- CuSc<sub>6</sub>Se<sub>2</sub> in P-62m: PBEsol Debye temperature from elastic wave velocities 395.4 K
- ReTe2, (001) film, about 13 Å thick, with Se for the outermost Te: LDA average DOS within approximately ±0.2 eV of the Fermi level 0.712 states/eV per atom
- AlGa<sub>3</sub>In<sub>4</sub>Sb<sub>8</sub> in Cm, gallium-site tin (SnGa) (site 2 of 3), 1-in-6 replacement: HSE06 (remark: doubtful) energy of substitution 0.9 eV
- InSbGeTe<sub>4</sub> in R3m: r2SCAN (remark: doubtful: it includes the strain energy of another functional's geometry) formation energy from the elements -0.2 eV atom⁻¹
- PtFe<sub>4</sub>Hf in F-43m: r2SCAN average DOS within approximately ±0.4 eV of the Fermi level 0.696 states/eV per atom, DOS spin polarization near E<sub>F</sub> -51.74 %, maximum spin magnetic moment on a single atom 2.634 μ_B
- La5PtZn4 in P4/mmm: r2SCAN+SOC (remark: doubtful: it includes the strain energy of another functional's geometry) formation energy from the elements -0.5 eV atom⁻¹
- Nb2MoAl3N6 in P3m1, neutral N vacancy (next to 1 Mo and 3 Nb), 48-atom cell: r2SCAN (remark: doubtful: the cells may differ in a second way, such as a distortion that only some of them made, so their differences needn't come from the stated change) largest atomic shift in the host crystal 0.550 Å
- SnMg<sub>4</sub>SiO<sub>8</sub> in P3m1, neutral lithium at an interstitial site (Li<sub>i</sub>), 42-atom supercell: HSE06 computed widest gap in the density of states around E<sub>F</sub> 4.471 eV, computed E<sub>gap</sub> (HOMO-LUMO) 0.000 eV
- MoNi2Zn in P4/mmm: PET-OMat-S (machine-learned potential) formation energy from the elements -0.1 eV atom⁻¹
- Pd<sub>2</sub>Pt<sub>4</sub>V in C2/m: HSE06 computed VBM–CBM gap 0.0 eV
- SnCd<sub>2</sub>GeAs<sub>4</sub> in C2: PET-MAD-S 1.6 (machine-learned potential) atomic volume 27 Å³/atom
- SrSiAs2O8, (100) film, about 12 Å thick (on the ordered crystal's own axes), with S for the outermost O: r2SCAN average DOS within approximately ±0.2 eV of the Fermi level 0.351 states/eV per atom
- Ga<sub>7</sub>P<sub>3</sub>AsSb<sub>3</sub> in Cm, neutral gallium vacancy (VGa) (site 1 of 7), relative to the pure elements, supercell of 42 atoms: PBEsol (remark: doubtful) formation energy E<sub>f</sub> 1.4 eV
- Rh<sub>3</sub>MgB in Pm-3m: r2SCAN formation energy from the elements -0.4 eV atom⁻¹
- Rh7Sn in Fm-3m, Sb substituting for Sn, 1 in 4: r2SCAN+SOC average DOS within approximately ±0.4 eV of the Fermi level 1.046 states/eV per atom
- zirconium fluoride in I4<sub>1</sub>/amd, zirconium-site bismuth (BiZr), 1-in-8 replacement: DD-r2SCANH computed widest gap in the density of states around E<sub>F</sub> 5.326 eV, computed E<sub>gap</sub> (HOMO-LUMO) 3.490 eV, M<sub>tot</sub> per cell 1 μ_B, maximum spin magnetic moment on a single atom 0.241 μ_B